ordered SnS1.5Te0.5 (space group Pm, #6), in the unit cell of W2S3Te / rVV10 (remark: without LO-TO splitting) / highest phonon wavenumber at q = 0 (without LO–TO splitting): 375 1/cm
ordered In0.25Al0.75Sb (space group Cm, #8) / PET-OMAD-S (machine-learned potential) (remark: without LO-TO splitting) / highest phonon wavenumber at q = 0 (without LO–TO splitting): 316 1/cm
LaBrI2 (space group Cmcm, #63), +3% (010) biaxial strain / rVV10 (remark: without LO-TO splitting) / highest phonon wavenumber at q = 0 (without LO–TO splitting): 147 1/cm
SnIn2MgAs4 (space group I-42m, #121), +1.5% (001) biaxial strain / r²SCAN (remark: without LO-TO splitting) / highest phonon wavenumber at q = 0 (without LO–TO splitting): 279 1/cm
Au5Ni (space group Cmmm, #65) / r²SCAN (remark: without LO-TO splitting) / highest phonon wavenumber at q = 0 (without LO–TO splitting): 158 1/cm
RbBrF2 (space group R-3m, #166), under biaxial strain of -2.25% in the (0001) plane, other dimensions fixed / r²SCAN+D3(BJ) (remark: without LO-TO splitting) / highest phonon wavenumber at q = 0 (without LO–TO splitting): 468 1/cm
ordered MgS0.2Te0.8 (space group I-4m2, #119) / PBEsol+D3(BJ) (remark: without LO-TO splitting) / highest phonon wavenumber at q = 0 (without LO–TO splitting): 337 1/cm
TaRb2SBr5 (space group I4mm, #107) / PET-OMat-S+D3(BJ) (machine-learned potential) (remark: without LO-TO splitting) / highest phonon wavenumber at q = 0 (without LO–TO splitting): 466 1/cm
Ga3Y4Mg (space group P4/mmm, #123) / PET-OMat-S (machine-learned potential) (remark: without LO-TO splitting) / highest phonon wavenumber at q = 0 (without LO–TO splitting): 242 1/cm
paramontroseite vanadium(IV) oxide (space group Pnma, #62), under biaxial strain of +2.4% in the (010) plane, other dimensions fixed / SevenNet-0 (machine-learned potential) (remark: doubtful: it relaxed to a cell whose proportions differ from the given one's by over 8%; without LO-TO splitting) / highest phonon wavenumber at q = 0 (without LO–TO splitting): 691 1/cm; vs experimental value: unstrained VO2 (low-temperature phase, P21/c): highest zone-centre phonon = 710 cm⁻¹ (infrared-active, E perpendicular to a_m, infrared spectroscopy)
AlCu6Zr (space group P4/mmm, #123) / MACE-MPA-0 (machine-learned potential) (remark: without LO-TO splitting) / highest phonon wavenumber at q = 0 (without LO–TO splitting): 264 1/cm
CsPbO6I (space group P312) / HSE06 (remark: without LO-TO splitting) / highest phonon wavenumber at q = 0 (without LO–TO splitting): 702 1/cm